Relaxed structures from a DFT study of a Ge dangling bond (backed by two Ge and one Si) near the interface of SiO2 on relaxed Si0.25Ge0.75(001)

They can include metastable forms and reference structures, such as a clean host or a free molecule. Learned potentials proposed many of the starting structures, and made any amorphous part.

A reaction's end (Ge70H5O73Si66, net moment 1 μB), relaxed in HSE06:
214
Lattice="11.2212 0 0 0 11.2212 0 0.0683 0.5976 30.4881" pbc="T T T"
O 10.481 5.573 0.084
H 2.909 9.37 0.174
O 11.197 0.267 0.36
O 5.466 9.262 0.437
Ge 6.663 1.175 0.529
O 3.571 10.918 0.512
Si 6.714 6.36 0.737
Ge 1.459 7.245 0.692
Si 1.01 1.455 0.806
Si 4.859 4.832 0.753
Si 9.615 4.459 0.905
Si 10.089 10.383 0.859
Si 5.943 8.344 1.721
Si 2.776 0.352 1.865
Ge 5.677 2.943 1.932
Ge 3.003 5.773 1.92
Ge 8.351 0.2 2.026
Ge 11.087 3.026 2.088
Ge 0.007 8.675 2.057
Ge 8.316 5.721 2.351
Ge 4.197 1.606 3.339
Ge 1.471 4.401 3.345
Ge 4.335 7.289 3.297
Ge 7.077 9.815 3.326
Ge 1.57 10.029 3.358
Ge 9.722 1.608 3.513
Ge 9.829 7.247 3.488
Ge 6.997 4.184 3.61
Ge 5.606 11.299 4.682
Ge 0.02 0.143 4.753
Si 2.837 3 4.761
Ge 5.565 5.749 4.791
Ge 0.047 5.775 4.791
Si 2.921 8.629 4.754
Si 8.464 8.611 4.862
Si 8.449 2.941 4.987
Ge 1.44 1.591 6.136
Ge 1.486 7.224 6.131
Ge 7.011 1.481 6.187
Si 4.179 4.362 6.172
Si 9.87 4.374 6.208
Ge 7.052 7.16 6.166
Si 4.24 9.978 6.158
Si 9.86 9.976 6.181
Ge 2.857 0.156 7.544
Ge 5.6 2.96 7.545
Ge 5.631 8.598 7.546
Ge 0.036 2.982 7.572
Ge 2.829 5.769 7.568
Ge 8.473 5.762 7.58
Ge 0.038 8.594 7.564
Ge 8.47 11.342 7.588
Ge 4.212 1.582 9.008
Ge 9.848 1.576 8.996
Ge 7.06 4.331 8.982
Ge 1.443 4.359 9.008
Ge 4.226 7.199 8.981
Ge 9.839 7.197 9.009
Ge 1.465 9.973 9.001
Ge 7.056 9.951 9.003
Si 2.852 2.997 10.399
Si 8.477 2.97 10.383
Ge 11.221 5.741 10.406
Ge 5.618 5.752 10.372
Si 2.862 8.586 10.395
Si 8.439 8.587 10.395
Ge 0.033 11.375 10.413
Ge 5.643 11.38 10.403
Si 9.813 9.961 11.737
Ge 1.471 1.611 11.797
Ge 7.09 1.601 11.788
Si 9.825 4.328 11.777
Si 4.22 4.37 11.765
Ge 1.458 7.158 11.76
Ge 7.034 7.18 11.77
Si 4.244 9.963 11.755
Ge 8.428 5.722 13.143
Ge 11.186 8.546 13.086
Ge 11.247 3.011 13.214
Ge 5.663 3.057 13.157
Ge 2.835 5.717 13.203
Ge 5.591 8.574 13.187
Ge 2.915 11.387 13.151
Ge 8.492 11.367 13.179
Ge 1.398 9.959 14.417
Ge 9.84 7.091 14.549
Ge 4.346 1.61 14.575
Ge 9.847 1.603 14.632
Ge 4.143 7.192 14.637
Ge 7.093 9.923 14.573
Ge 1.454 4.346 14.724
Ge 7.004 4.46 14.682
Si 8.515 8.53 15.924
Si 2.664 8.599 15.92
Ge 0.094 11.352 15.945
Si 2.89 2.876 16.038
Si 8.435 3.02 15.986
Ge 5.764 11.371 15.99
Ge 11.246 5.822 16.129
Ge 5.573 5.922 16.139
Ge 3.776 10.378 17.025
Si 2.051 0.868 17.118
Si 10.319 9.516 17.095
Si 7.219 1.556 17.337
Si 0.835 7.838 17.256
Si 4.27 4.298 17.375
Si 7.073 7.387 17.422
Ge 9.918 4.206 17.482
H 10.937 3.162 17.966
O 8.412 0.908 18.294
O 7.768 6.279 18.377
Si 5.55 2.674 18.533
O 3.308 5.075 18.501
O 6.503 8.542 18.457
H 3.979 10.022 18.495
O 9.894 9.948 18.63
O 1.868 0.824 18.779
O 1.019 7.711 18.907
O 4.367 1.617 18.966
Si 8.898 5.501 19.222
Si 9.015 11.082 19.368
Si 2.936 1.599 19.715
O 0.911 5.233 19.668
Si 2.397 4.633 19.765
O 9.955 6.602 19.788
O 2.288 3.053 19.865
O 6.216 3.185 19.917
Si 6.667 9.155 19.947
Si 0.333 6.713 19.979
O 7.725 10.367 20.04
O 9.986 0.608 20.453
O 8.159 4.824 20.505
O 5.225 9.693 20.486
Si 6.716 4.269 20.98
O 7.149 8.003 20.996
O 5.597 5.432 21.054
O 3.202 1.006 21.178
O 3.004 5.135 21.162
O 3.988 7.521 21.281
O 0.667 7.173 21.489
Si 4.238 5.986 21.711
Si 4.44 9.003 21.731
Si 10.583 11.476 21.925
O 3.153 9.844 22.199
O 10.075 9.97 22.178
O 0.969 11.463 22.177
O 6.861 3.502 22.381
Si 2.577 11.355 22.37
Si 6.945 7.993 22.603
O 5.559 8.8 22.913
O 9.93 1.258 23.001
Si 0.516 6.932 23.074
O 6.898 6.485 23.166
O 4.226 5.837 23.32
O 11.024 5.522 23.395
O 8.169 8.667 23.357
Si 9.673 9.159 23.498
O 10.782 8.037 23.74
O 3.113 0.655 23.809
O 1.942 7.008 23.811
Si 6.585 3.057 23.898
O 5.212 2.233 24.048
O 7.733 2.009 24.331
Si 9.342 1.976 24.316
O 9.85 3.481 24.309
Si 3.216 6.307 24.494
Si 10.136 5.01 24.64
Si 7.178 5.928 24.663
O 6.584 4.42 24.791
O 8.777 5.856 24.846
O 9.621 10.083 24.79
Si 4.107 1.388 24.861
O 2.805 5.009 25.346
O 3.935 7.383 25.455
O 9.836 1.251 25.679
O 3.222 2.441 25.696
O 6.527 6.986 25.714
O 4.79 11.591 25.941
O 10.964 5.111 26.014
O 0.614 10.77 26.046
Si 10.219 10.938 25.973
Si 3.225 3.88 26.408
Si 5.196 7.589 26.447
O 5.231 9.161 26.859
O 4.64 4.207 27.101
Si 4.532 10.589 27.201
O 2.915 10.452 27.317
O 9.62 10.372 27.365
Si 1.434 11.041 27.407
O 2.168 3.833 27.602
Si 10.717 5.042 27.597
O 1.297 1.371 27.756
O 5.014 6.722 27.798
O 9.219 5.541 27.955
O 10.939 3.531 28.171
Si 5.229 5.176 28.248
O 0.56 6.066 28.281
Si 1.178 2.849 28.378
O 6.787 4.756 28.353
O 0.699 10.195 28.607
Si 10.322 9.763 28.68
O 5.013 11.149 28.662
O 10.348 8.162 28.783
Si 8.066 5.407 29.08
Si 0.109 7.058 29.477
H 1.941 9.584 29.545
H 7.383 2.287 29.736
O 4.52 4.997 29.686
O 7.576 6.821 29.742
O 1.603 2.772 29.923
O 9.56 10.373 29.946
O 2.584 9.197 30.187
O 8.651 4.438 30.261
Si 5.144 11.307 30.303

A reaction's end (Ge70H5O73Si66, net moment 1 μB), relaxed in HSE06:
214
Lattice="11.2212 0 0 0 11.2212 0 0.0683 0.5976 30.4881" pbc="T T T"
O 3.867 0.394 0.031
O 10.583 5.584 0.151
O 11.193 0.257 0.4
Ge 6.896 1.235 0.458
Ge 1.673 7.338 0.538
O 5.434 9.53 0.506
Si 4.831 4.828 0.733
Si 6.675 6.439 0.728
Si 1.03 1.429 0.8
Si 9.651 4.495 0.921
Si 10.128 10.33 0.873
Si 3.036 0.395 1.474
Si 5.863 8.471 1.679
H 2.957 10.169 1.823
Ge 5.738 2.923 1.901
Ge 2.943 5.781 1.923
Ge 0.112 8.61 2.019
Ge 8.399 0.172 2.069
Ge 11.098 2.996 2.115
Ge 8.301 5.768 2.334
Ge 4.186 1.565 3.253
Ge 4.281 7.332 3.271
Ge 7.054 9.824 3.338
Ge 1.459 4.394 3.359
Ge 9.706 1.62 3.549
Ge 9.846 7.264 3.46
Ge 6.988 4.218 3.59
Ge 1.363 9.978 3.586
Si 2.842 2.964 4.721
Ge 5.575 11.306 4.676
Ge 0.021 5.773 4.798
Ge 5.536 5.777 4.779
Si 2.891 8.619 4.806
Ge 11.132 0.176 4.905
Si 8.458 8.609 4.854
Si 8.408 2.965 4.995
Ge 6.973 1.49 6.189
Ge 1.446 1.601 6.159
Si 4.157 4.352 6.152
Si 9.847 4.376 6.219
Ge 1.453 7.203 6.162
Ge 7.04 7.161 6.158
Si 4.227 9.983 6.173
Si 9.773 9.966 6.263
Ge 5.571 2.966 7.549
Ge 2.84 0.154 7.567
Ge 0.024 2.985 7.584
Ge 2.804 5.74 7.577
Ge 8.445 5.762 7.59
Ge 5.618 8.592 7.554
Ge 11.228 8.588 7.588
Ge 8.395 11.35 7.633
Ge 4.19 1.587 9.022
Ge 9.825 1.573 9.001
Ge 7.034 4.328 8.989
Ge 1.417 4.354 9.033
Ge 4.203 7.184 8.977
Ge 9.808 7.192 9.027
Ge 7.006 9.948 9.042
Ge 1.44 9.97 9.014
Si 2.827 2.991 10.416
Si 8.455 2.968 10.388
Ge 5.595 5.749 10.379
Ge 11.195 5.739 10.421
Si 2.841 8.576 10.397
Si 8.412 8.587 10.411
Ge 5.603 11.381 10.431
Ge 11.228 11.373 10.422
Si 9.791 9.958 11.746
Ge 1.446 1.604 11.808
Ge 7.069 1.598 11.794
Si 9.8 4.323 11.787
Si 4.199 4.366 11.772
Ge 1.436 7.154 11.766
Ge 7.009 7.175 11.778
Si 4.21 9.955 11.769
Ge 8.405 5.719 13.148
Ge 11.164 8.542 13.092
Ge 11.226 3.006 13.221
Ge 5.644 3.054 13.161
Ge 2.815 5.714 13.206
Ge 5.568 8.569 13.194
Ge 2.885 11.378 13.162
Ge 8.47 11.363 13.185
Ge 1.372 9.952 14.426
Ge 4.329 1.601 14.575
Ge 9.826 1.597 14.634
Ge 9.818 7.086 14.552
Ge 4.123 7.185 14.643
Ge 7.073 9.917 14.577
Ge 1.436 4.342 14.725
Ge 6.984 4.457 14.685
Si 8.496 8.527 15.929
Si 2.646 8.594 15.921
Ge 0.069 11.348 15.949
Si 2.876 2.871 16.034
Si 8.417 3.017 15.982
Ge 5.747 11.366 15.994
Ge 11.228 5.817 16.125
Ge 5.558 5.919 16.142
Ge 3.757 10.373 17.025
Si 2.032 0.865 17.108
Si 10.3 9.511 17.101
Si 7.21 1.548 17.334
Si 0.818 7.832 17.251
Si 4.263 4.287 17.371
Si 7.057 7.384 17.428
Ge 9.906 4.197 17.473
H 10.925 3.15 17.953
O 8.413 0.906 18.282
O 7.758 6.27 18.371
Si 5.542 2.659 18.53
O 3.301 5.067 18.491
O 6.489 8.532 18.469
H 3.956 10.018 18.497
O 9.876 9.94 18.637
O 1.845 0.826 18.765
O 4.353 1.602 18.943
O 1.011 7.697 18.897
Si 8.889 5.489 19.212
Si 9 11.083 19.368
O 0.902 5.211 19.641
Si 2.926 1.585 19.7
Si 2.393 4.624 19.754
O 9.949 6.586 19.777
O 2.294 3.044 19.865
O 6.204 3.156 19.922
Si 0.327 6.691 19.963
Si 6.653 9.159 19.955
O 7.697 10.384 20.029
O 9.964 0.603 20.46
O 8.154 4.802 20.487
O 5.209 9.688 20.491
Si 6.717 4.243 20.977
O 7.159 8.026 21.012
O 2.996 5.139 21.146
O 5.595 5.403 21.05
O 3.191 0.972 21.151
O 4.002 7.508 21.292
O 0.678 7.137 21.468
Si 4.241 5.968 21.707
Si 4.433 8.996 21.742
Si 10.563 11.461 21.93
O 3.137 9.828 22.206
O 10.061 9.952 22.174
O 0.952 11.448 22.159
O 6.895 3.478 22.374
Si 2.558 11.341 22.352
Si 6.946 8.011 22.619
O 5.554 8.811 22.924
O 9.919 1.242 23.013
Si 0.512 6.879 23.049
O 6.893 6.492 23.149
O 4.223 5.797 23.312
O 11.024 5.464 23.36
O 8.157 8.689 23.397
Si 9.684 9.134 23.5
O 10.757 7.972 23.697
O 3.085 0.677 23.776
O 1.931 6.96 23.797
Si 6.595 3.037 23.89
O 5.213 2.222 24.009
Si 9.356 1.946 24.349
O 7.745 2.006 24.358
O 9.89 3.444 24.376
Si 3.208 6.266 24.482
Si 10.143 4.992 24.629
Si 7.173 5.91 24.637
Si 4.105 1.379 24.822
O 6.569 4.408 24.769
O 8.771 5.821 24.8
O 9.735 10.039 24.799
O 2.807 4.97 25.339
O 3.928 7.348 25.431
O 9.861 1.199 25.693
O 3.248 2.414 25.706
O 6.528 6.961 25.694
O 4.798 11.543 25.845
O 10.964 5.195 25.997
Si 10.297 10.9 25.998
O 0.695 10.768 26.106
Si 3.235 3.854 26.414
Si 5.193 7.568 26.413
O 5.234 9.139 26.794
O 4.655 4.194 27.098
Si 4.607 10.593 27.151
O 9.669 10.32 27.371
O 3.002 10.524 27.441
Si 1.485 11.045 27.496
O 2.179 3.823 27.608
Si 10.711 5.089 27.578
O 1.288 1.379 27.814
O 5.015 6.718 27.775
O 9.218 5.611 27.944
O 10.914 3.557 28.097
Si 5.235 5.179 28.233
O 0.574 6.063 28.295
Si 1.145 2.875 28.374
O 6.797 4.779 28.372
O 5.31 11.161 28.506
Si 10.373 9.751 28.706
O 0.73 10.193 28.66
O 10.385 8.153 28.858
Si 8.071 5.471 29.074
Si 0.182 7.058 29.511
H 2.606 9.464 29.567
O 4.511 5.012 29.666
O 7.535 6.87 29.739
H 7.781 2.42 29.806
O 1.483 2.865 29.941
O 9.573 10.371 29.954
Si 5.339 11.487 30.117
O 8.69 4.527 30.252
O 2.988 9.001 30.318
